First-principles data

Q: What does LAK on r²SCAN geometries give for an O atom (bonded to 1 In and 2 Zn; 3.57 Å from the defect) at an O vacancy holding one H (charge -1; as H on metal; the missing O was bonded to 1 In, 1 Ga and 1 Zn; nearest metals In at 2.0 Å, Zn at 2.0 Å, Ga at 2.0 Å, Ga at 3.0 Å and Zn at 3.7 Å) in low-density amorphous InGaZnO$_4$ (4.75 g/cm³) (remark: such values missed their lab check; a learned potential made the glass; it may ionize in a larger cell; metals trap two of the electrons, and in HSE06 such forms are almost never as stable as charge +1)?
A: The oxygen-17 quadrupolar coupling C_Q is 5.22 MHz.

Q: What does r²SCAN+rVV10 give for a pseudomorphic Rh overlayer on Pd(110)?
A: The ε = (a$_∥$ − a$_0$)/a$_0$, with a$_0$ from the film's own fcc (110) is 2.7 %.

Q: What does HSE06 on r²SCAN geometries give for a Ga atom (bonded to 4 O; 3.45 Å from the defect) at interstitial H (charge -1; as H on metal; nearest metals Ga at 1.6 Å, In at 2.5 Å, Ga at 3.0 Å, Ga at 3.2 Å and Ga at 3.5 Å) in amorphous In-Ga oxide (In:Ga = 1:5) (remark: such values missed their lab check; a learned potential made the glass; usually not the lowest form at this charge)?
A: The ⁷¹Ga QCC (C_Q) is -12.9 MHz.

Task: estimate the HSE06 result for LiCu2Si (space group Fm-3m) (remark: not checked against measurements).
Answer: ρ₀ × λ, isotropic constant electron mean free path 9.11 ×10⁻¹⁶ Ω m²

Task: estimate the transition-state theory on rev-vdW-DF2//r²SCAN+rVV10 result for the reaction HfCp(NMe2)3 → C11H22HfN3* + H* (by C-H scission; HfCp(NMe2)3 = (cyclopentadienyl)tris(dimethylamido)hafnium) at a full inhibitor layer of hexafluoroacetylacetone (enol) (bound by Hhfac → C5HO2F6* + ½ H2; 2.5 per nm²), less one molecule per cell, on bare Ru(0001) (1.57 nm² cell, gas at 10 Pa) (remark: not checked against measurements; with estimated vibrations).
Answer: Arrhenius activation energy of the surface reaction starting from the adsorbed state at 250 °C 0.88 eV, log10 of the first-order rate constant for reaction of the adsorbed species, in s⁻¹, at 250 °C 4.7 and log10 of the reactive sticking coefficient at 250 °C 0.0

Task: estimate the HSE06 on r²SCAN geometries result for cubic Ce1 O2 (space group Fm-3m) (fluorite-type structure, in shear on (111) along [11-2], other stresses relaxed) (remark: the same calculation in r2SCAN missed its lab check; in r2SCAN an instability sets in before the peak).
Answer: ideal shear strength (estimated at the r2SCAN peak strain) 16.4 GPa

Task: estimate the HSE06 result for tetragonal ZrO$_2$ in P42/nmc with Al at 6.25% and Sc at 6.25% of the cation sites and O vacancies at 3.12% of the O sites for charge neutrality (stress-free, one quasi-random Zr28Al2Sc2O62 cell) (remark: not checked against measurements; the tetragonal cell is distorted, and is tetragonal only on average).
Answer: ε$_∞$ (mean) 4.55

Task: estimate the PBE0-D3(BJ)//ωB97X-D3(BJ) result for the gas-phase dissociative electron attachment e⁻ + CuCp(N2) → CuCp⁻ + N2 (remark: not checked against measurements; a structure keeps a stray imaginary mode).
Answer: E$_{th}$ (thermochemical, 0 K) 0.30 eV

Task: estimate the optB88-vdW//r²SCAN+rVV10 result for the reaction HfCp(NMe2)3 → Hf(C5H5)(NMe2)2* + NMe2* (HfCp(NMe2)3 = (cyclopentadienyl)tris(dimethylamido)hafnium) on clean TiSi$_2$(001) with the C54 structure (1.57 nm² cell) (remark: not checked against measurements; other bonds change too; the slab has a lower form).
Answer: ΔE, separated reactants → adsorbed products -2.53 eV

Task: estimate the harmonic transition-state theory on r²SCAN+rVV10//rev-vdW-DF2 result for Co(CO)_ads → Co_ads + CO_ads on Co/Si-terminated CoSi(100) (remark: the same calculation in rev-vdW-DF2 missed its lab check on barriers; the energy of spin polarization is rev-vdW-DF2's; no saddle, as the path falls straight to the products; the slab's lower magnetic state isn't used).
Answer: log10 of the forward rate constant in s⁻¹ at 200 °C 8.2, log10 of the forward rate constant in s⁻¹ at 300 °C 8.9, log10 of the forward rate constant in s⁻¹ at 400 °C 9.3 and log10 k$_b$ (s⁻¹ per site, unit coverages) at 300 °C 10.0

Task: estimate the harmonic transition-state theory on optB88-vdW//rev-vdW-DF2 result for fluorine transfer from adsorbed SiFN(CH$_3$)$_2$ to the Si-terminated (10-11) surface of hexagonal MoSi$_2$ to form adsorbed SiN(CH$_3$)$_2$ (remark: the same calculation in rev-vdW-DF2 missed its lab check on barriers).
Answer: log10 of the forward rate constant in s⁻¹ at 200 °C 5.5, log10 of the forward rate constant in s⁻¹ at 300 °C 7.0, log10 of the forward rate constant in s⁻¹ at 400 °C 8.1 and log10 k$_b$ (s⁻¹ per site, unit coverages) at 300 °C 6.4

Q: What does PBE0-D3(BJ) on r²SCAN+rVV10 geometries give for the reaction Si-O + H2 → Si-H + H-O of one molecule with one Si-O bond in organosilicate glass (SiCOH) with one methyl group to three Si (modelled as Si30C10O55H30) (at one 1.63 Å bond picked for a low product, with the attacked Si bonded to 3 O and 1 C, and the leaving O to 2 Si at an angle of 145° to the bond) (remark: not checked against measurements; the glass is a bond-switching model)?
A: The ΔE(free molecule + empty glass → pre-reaction complex) is -0.08 eV.

Task: estimate the RPBE//rev-vdW-DF2 result for adsorbed cyclo-CCHCHCHCHCH on the (111) surface of platinum (remark: the same calculation in rev-vdW-DF2 missed its lab check).
Answer: E$_f$ (vs. CH$_4$(g), H$_2$(g)) 8.08 eV

Task: estimate the rev-vdW-DF2//r²SCAN+rVV10 result for the removal of one surface atom as SiF2(g) on Si(110)-H surface (one H on each top Si atom) at an adsorbed HF coverage of 1.6 per nm² (1.25 nm² cell) (remark: not checked against measurements; a rebuilt layer, which a real surface needn't reach; an upper bound).
Answer: energy of removal at the most favourable site found, using surface ligands where any are needed 1.31 eV

Task: estimate the PBE0-D3(BJ)//ωB97X-D3(BJ) result for the reaction GeBr$_2$I$_2$(g) + e⁻ → GeBr$_2$I⁺(g) + I⁻(g) + e⁻ (remark: not checked against measurements).
Answer: E$_{th}$ (thermochemical, 0 K) 7.34 eV

Task: estimate the ωB97M-V//r²SCAN+rVV10 result for the reaction Sn* + WCl6(g) → [1 W in Sn's place, with 2 Cl adsorbed]* + SnCl4(g) at a top Sn atom (originally bonded to 5 O) on pristine rutile SnO$_2$(110) (1.29 nm² cell) (remark: not checked against measurements; sensitive to the slab's thickness).
Answer: conversion reaction energy -3.96 eV